DFT results

- amorphous Ga-Zn mixed oxide with a molar Ga-to-Zn ratio of 5:1, Zn atom (neighbours O at 1.89, 1.95, 2.03 and 2.08 Å; nearest metal Ga at 2.99 Å; 3.84 Å from the defect) at interstitial H (charge +1; as a hydroxyl; nearest metals Ga at 2.3 Å, Zn at 2.3 Å, Ga at 2.7 Å, Ga at 3.0 Å and Ga at 3.6 Å): r²SCAN (remark: not checked against measurements; a learned potential made the glass; without the cell's charged background, about 0.2 eV higher per unit of positive charge; with the core hole its sign may differ) initial-state contribution to the Zn 1s binding energy shift from the average over Zn atoms in the defect-free film -0.10 eV, Zn 1s binding energy shift in the initial-state approximation, relative to the same atom without the defect -0.54 eV
- zinc-blende silicon carbide, (B_{Si} + Al_{Si}) complex, 3C polytype, charge -1, spin 1/2, about Cs symmetry, nucleus: C with 1 B at 1.69 Å, 2 Si at 1.89 Å and 1 Al at 2.12 Å, with the most spin: r²SCAN on HSE06 geometries (remark: in a test radical the isotropic part was over 25% off the all-electron value) isotropic HFCC for ¹³C 57.7 MHz, ¹³C anisotropic hyperfine parameter b (A∥ = a + 2b) 34.8 MHz
- wurtzite aluminum nitride [P6₃mc, no. 186], (V_{Al} + Be_{Al}) complex, in its lowest form at each charge: r²SCAN (remark: the spin is unsure; not checked against measurements) algebraically smallest eigenvalue of Pij, the elastic dipole tensor, in the 0 charge state (positive if the crystal expands) 0.8 eV, middle principal value of the elastic dipole tensor Pij at q = 0 (positive = expands the crystal) 0.9 eV, largest eigenvalue of the defect force-dipole tensor at charge 0 (positive when the defect expands the lattice) 3.8 eV
- (111)-cut slab of cubic HfO₂ (P4̄3m) with 5 cationic layers and vacuum on both sides, with 4 H2O taken up on each face per 44 Å² cell: r²SCAN+rVV10 (remark: not checked against measurements; the film left that phase as it relaxed, and what it became depends on the search) surface excess energy per unit area relative to the parent crystal and gaseous H₂O at 0 K, averaged over both sides -0.495 J m⁻², total energy referenced to the bulk monoclinic (P21/c) crystal and isolated H₂O molecules at T = 0 K 15.1 meV per cation
- wurtzite gallium nitride, (V_{N} + Mn_{Ga}) complex, net spin 3 μB at charge +2 and 4 μB at charge +1: HSE mass-weighted structural difference ΔQ = (Σ mi ΔR_i²)^½ between charge states +2 and +1 2.01 amu^½ Å, max. atomic displacement, +2/+1 0.17 Å
- reaction TiI4(g) + Si3H8(g) → TiSi2(s) + SiI4(g) + 4 H2(g): ωB97M-V with measured sublimation enthalpies and rev-vdW-DF2's formation energy of the solid (remark: this method missed its lab check) 298 K reaction enthalpy -1.75 eV
- N at the O site near the SiO₂-on-GaN polar-face interfaces, 1.3 Å into the amorphous SiO2 from interface 1, the Ga face, (0001), of GaN against SiO2, at a site bonded to 1 Ga + 1 Si: HISS (remark: one site in one model; includes a wider rearrangement of the stack; not converged with the cell's size; the same calculation in HSE06 missed its lab check) energy of the +3/0 transition level relative to the valence-band edge of GaN 1.42 eV
- the reaction AlH3(N(CH3)3)* → AlH2(N(CH3)3)* + H* on Mo(110) precovered with 2.3 acac per nm², 1.75 nm² cell, acac: acetylacetonate: optB88-vdW//rev-vdW-DF2 (remark: the same calculation in rev-vdW-DF2 missed its lab check on clean surfaces' barriers; the layer has a lower arrangement that the search missed; the clean surface's cell may differ in width) ETS(covered) − ETS(clean), both relative to the gas phase 0.72 eV
- reaction [Sc(NO₃)(H₂O)₅]²⁺ ⇌ [Sc(NO₃)(OH)(H₂O)₄]⁺ + H⁺ in aqueous solution, ligand, in any protonation state: nitrate: ωB97M-V/SMD//B3LYP-D4 with no outer waters and a literature proton hydration energy (remark: this method missed its lab check; the method's mean absolute error on like measurements is 4.1 log units) negative base-10 logarithm of the acid dissociation constant at 25 °C -0.4, standard Gibbs free energy of reaction at 25 °C -2.4 kJ/mol
- Si(100)-(2×1):Br with Br–Si–Si–Br dimers, Ga atom (in C2H6Ga; bonded to 2 C, and to Br of the surface) of reacted GaMe3 (split into C2H6BrGa (with Br from the slab, with no bond to the surface) and CH3 (on Si)), coverage 0.85 per nm²: HSE06 ΔSCF on r²SCAN+rVV10 geometries (remark: its lab check passed, but had no case like this; its calibration, in a metal, may not carry over; other products may be lower) binding energy Eb of the gallium 2p3/2 level with respect to the vacuum level of the surface without adsorbates (calibrated to one measured line) 1123.06 eV
- O vacancy in the vicinity of the a-SiO₂/a-La₂O₃ interface, 4.4 Å into the amorphous SiO2 from interface 1, at a site bonded to 2 Si, Fermi level at the VBM of amorphous La2O3, against O2 molecules: r²SCAN (remark: one site in one model; includes a wider rearrangement of the stack; not converged with the cell's size; an unsure charge correction; not checked against measurements) defect formation energy in charge state +2 2.44 eV, defect formation energy in charge state +1 3.73 eV
- Y/W co-substituted Pca2₁ HfO₂ (Y on 12.5% of cation sites, W on 6.25% of cation sites), stress-free, one quasi-random Hf26Y4W2O64 cell: HSE (remark: not checked against measurements) average high-frequency dielectric constant ε∞ 4.43
- hydroxylated α-Al2O3(0001), with 15.3 bridging OH per nm², C atom (bonded to 3 H and O; one of 3 alike) of intact adsorbed Al(OMe)3, coverage 0.73 per nm²: r²SCAN on r²SCAN+rVV10 geometries Bader atomic charge q(C) in the electronic ground state 0.52 e, final-state partial charge on C from Bader analysis, including the charge of the core hole -0.55 e, adsorbate Bader electron gain in the core-hole state (overstates charge transfer) 0.09, initial-state C 1s CLS range over like atoms (max − min) 0.22 eV
- purple plague [Fm3̄m, no. 225], fluorite-type structure, in shear on (111) along [11-2], other stresses relaxed: r²SCAN (remark: past the first instability in r2SCAN) deformation energy (21% strain in shear) 111.1 meV/atom, deformation energy (24.5% strain in shear) 149.0 meV/atom, deformation energy (28% strain in shear) 187.8 meV/atom, deformation energy (31.5% strain in shear) 223.9 meV/atom
- β-Si₃N₄(0001) surface terminated with 6.0 NH₂ and 6.0 NH per nm², band of the less bonded N-H stretch of hydrogen-bonded NH2 bonded to Hf and Si (one mode per cell) at the reacting site after the step N-H* + HfCl4 → N-HfCl3* + HCl, 1.5 nm² cell: GGA-PBEsol (remark: not checked against measurements; the product may have lower forms; rough, from few k-points) IIR per cell (in-plane, x + y) 34 km/mol
- zinc-blende SiGe, point defect Wᵢ, an ordered alloy, in the lowest form on its migration path: DD-r²SCAN (remark: not checked against measurements) elastic dipole P at charge 0, with Pij = P δij (positive for expansion of the host) 2.7 eV
- monoclinic zirconia [P2₁/c, no. 14], (Hᵢ + Cl_{O}) complex, charge -1, spin 1/2, on the O site with 3 Zr at a mean 2.09 Å, about C1 symmetry, nucleus: Zr with 6 O at 2.04 to 2.38 Å, 1 H at 2.11 Å and 1 Cl at 2.73 Å, 3.56 Å from the atom with the most spin: PBEsol on HSE06 geometries (remark: not checked against measurements) quadrupolar coupling constant of ⁹¹Zr -38.4 MHz
- OH-functionalized amorphous SiO₂ (4.1 groups/nm²), reaction O-H* + O-SiMe(OMe)2* → (O)2SiMe(OMe)* + MeOH (later ligand exchange; following O-H* + SiMe(OMe)3 → O-SiMe(OMe)2* + MeOH; the grafted Si is bonded to one O of the surface), 1.45 nm² cell: r²SCAN+rVV10 (remark: this method missed its lab check on barriers; one patch of a glass that a learned potential made) reaction barrier 1.19 eV, reverse activation energy relative to the adsorbed products 0.86 eV
- second transition state in the aqueous cleavage of the Ge-Ge bond of GeH(GeH₃)₂-GeH₃ (a cluster model of germanium) by NH₂O⁻, 3 further explicit waters, etchant at 1 mol/L, direct path with no adduct; at this point: H transfer: B3LYP-D4/C-PCM r(Ge–Ge_leaving) 4.348 Å, magnitude of the imaginary vibrational frequency 1258 cm^-1
- dmap adsorbed on Ni/Si-terminated NiSi(111) precovered with 13.0 Si per nm², 1.54 nm² cell, dmap: 1-dimethylamino-2-propoxide: RPBE//rev-vdW-DF2 (remark: the same calculation in rev-vdW-DF2 missed its lab check on clean surfaces; the search may have missed a lower arrangement of the layer; the clean surface's cell may differ in width) adsorption energy difference from the bare surface (positive if weaker) 0.34 eV
- bixbyite scandium oxide, (V_{Sc} + N_{O}) complex, in its lowest form at each charge: r²SCAN (remark: not checked against measurements) lowest of the three principal elastic dipole components, charge +2, Fermi level pinned to the VBM (positive = lattice dilation) 1.4 eV, intermediate principal value of the elastic dipole tensor (positive = expansive) for charge state +2, Fermi level at the VBM 5.1 eV, most positive principal value of the elastic dipole tensor for charge state +2, Fermi level pinned at the VBM (positive for an expansive defect) 7.1 eV
- wurtzite GaN with Mg on 12.5% of the cation sites and W on 4.17% of the cation sites, stress-free, one quasi-random Ga40Mg6W2N48 cell, single domain: r²SCAN (remark: not checked against measurements) 33 component of the piezoelectric stress tensor e 0.88 C/m², 31 component of the piezoelectric stress tensor e -0.39 C/m², 15 component of the piezoelectric stress tensor e -0.24 C/m², e31,eff of a substrate-clamped thin film -0.64 C/m²
- non-crystalline In–Ga–Zn oxide with [In]:[Ga]:[Zn] = 1:1:2, Zn atom (bonded to 3 O; to 4 O without the defect; 2.51 Å from the defect) at an O vacancy holding one H (charge -1; as H on metal; the missing O was bonded to 1 In and 3 Zn; nearest metals Zn at 1.7 Å, In at 1.8 Å, Zn at 2.2 Å, Zn at 2.5 Å and Zn at 3.5 Å): LAK on r²SCAN geometries (remark: such values missed their lab check; a learned potential made the glass; it may ionize in a larger cell; metals trap two of the electrons, and in HSE06 such forms are almost never as stable as charge +1) ⁶⁷Zn NQCC (C_Q) 48.5 MHz
- reaction of adsorbed MoF₅ with adsorbed SiH₃ to adsorbed MoF₄ and adsorbed SiH₃F on Mo/Si-terminated tetragonal MoSi₂(110): harmonic transition-state theory on rev-vdW-DF2 (remark: this method missed its lab check on barriers; a lower path, on which other bonds change too, may exist) log₁₀(k1/s⁻¹), forward step, per site with θ = 1 for each adsorbed reactant, T = 200 °C 4.3, log₁₀(k1/s⁻¹), forward step, per site with θ = 1 for each adsorbed reactant, T = 300 °C 5.7, log₁₀(k1/s⁻¹), forward step, per site with θ = 1 for each adsorbed reactant, T = 400 °C 6.8, log₁₀(k_−1/s⁻¹), reverse step, per site with θ = 1 for each reacting adsorbate, T = 300 °C -3.7
- a-Si₂N₂O (1.7 NH₂ nm⁻², 3.4 OH nm⁻², 3.4 NH nm⁻²), etch step (*NH)2(*O)Si(OH) + HCl(g) → (*NH)2SiCl(OH) + *OH (HCl breaking the Si-O back bond), at the Si that starts bonded to O at 1.62, O at 1.66, N at 1.70 and N at 1.73 Å, whose 1.66 Å bond breaks, 1.18 nm² cell: r²SCAN+rVV10 (remark: not checked against measurements; its edge-sharing tetrahedra may be unusually reactive; one patch of a glass that a learned potential made; one site of one small amorphous model; the surface is metastable, as it has a lower form) reaction energy from separated reactants to product -0.02 eV
- bare wurtzite ZnO(10-10), O atom (in C9H21O3Ti; bonded to C and Ti) of the adsorbed product of the step Ti(OiPr)4 → Ti(OiPr)3* + OiPr*, coverage 0.75 per nm²: PBEsol ΔSCF on r²SCAN+rVV10 geometries (remark: its lab check passed, but had no case like this; the product may have lower forms) binding energy Eb of the oxygen 1s level with respect to the vacuum level of the surface without adsorbates (calibrated to one measured line) 537.14 eV, XPS chemical shift of O 1s from the substrate component 1.52 eV
- non-crystalline In–Ga–Zn oxide with [In]:[Ga]:[Zn] = 2:3:1, O atom (neighbours Ga at 1.89 Å (which has 5 O), In at 2.12 Å (5 O), In at 2.34 Å (6 O), In at 2.42 Å (4 O); 2.52 Å from the defect) at an O vacancy (charge 0; the missing O was bonded to 2 In, 1 Ga and 1 Zn; nearest metals In at 1.9 Å, Ga at 2.2 Å, Zn at 2.4 Å, In at 2.8 Å and Ga at 3.5 Å), 1 eV broadening, energy scale calibrated to ZnO's measured peak: r²SCAN with a full core hole (remark: such values missed their lab check; a learned potential made the glass) O K-edge onset energy (σ = 0.25 Mb) 531.52 eV, spectral centroid Ec of the oxygen K-edge absorption in the range 528 to 548 eV 538.35 eV, X-ray absorption peak energy Ep (O K edge, 1st of 4 peaks) 533.0 eV, O K-edge absorption peak energy (2nd of 4 peaks) 538.1 eV, O K-edge photoabsorption peak location (no. 3 of 4) 540.5 eV, O K-edge NEXAFS peak position (4th of 4) 546.7 eV
- gas-phase ligand-exchange TS for RhH(CO)₄ + Ga(CH₃)₃ → Rh(CH₃)(CO)₄ + GaH(CH₃)₂, singlet path: ωB97X-D3(BJ) magnitude of the imaginary vibrational frequency 164 cm^-1, net Hirshfeld charge on the first reactant moiety 0.42 e
- slab model of the antipolar orthorhombic Pbca ZrO₂ (001) surface (free-standing, 6 cation layers), indexed on a 10.1 × 5.3 × 5.1 Å cell, bare, doped with 1 Ge for Zr per 53 Å² cell, dopants in the outermost cation layer: r²SCAN+rVV10 (remark: not checked against measurements; the k-mesh can miss a band edge) ionization energy (IE) on the side nearer the dopant atoms 7.27 eV, VBM depth below the far-side vacuum level 6.98 eV, electron affinity of the surface near the dopants 3.40 eV, electron affinity (E_vac − EC), far face 3.10 eV, theoretical electronic band gap (counting any surface states) 3.87 eV
- reaction TaCp2N* → TaCpN* + (Cp)* on N-terminated ε-TaN(10-11): harmonic transition-state theory on rev-vdW-DF2 (remark: this method missed its lab check on barriers) log₁₀(k_−1/s⁻¹), reverse step, per site with θ = 1 for each reacting adsorbate, T = 300 °C 3.6
- polar orthorhombic (space group No. 29) HfO₂ co-substituted with Al (3.12% of cation sites) and Y (3.12% of cation sites) plus compensating O-site vacancies (1.56% of O sites), stress-free, one quasi-random Hf30AlYO63 cell, uniform polarization reversal through the tetragonal structure: GGA-PBEsol (remark: the same calculation in r2SCAN+rVV10 missed its lab check; the tetragonal structure is distorted; real films switch at far lower fields) intrinsic Ec from the steepest slope of the path (forward) 17.8 MV/cm, intrinsic Ec from the steepest slope of the path (backward) 14.5 MV/cm
- Br_S-doped cubic ZnS (F-43m) at 1.56% S-site occupancy (4.0×10^20 cm^-3), periodic array of neutral dopants, at the undoped r2SCAN lattice, no spin-orbit coupling: LAK on r²SCAN geometries (remark: the same calculation in HSE06 missed its lab check) theoretical bandgap shift upon doping, measured between the host-like band edges -0.016 eV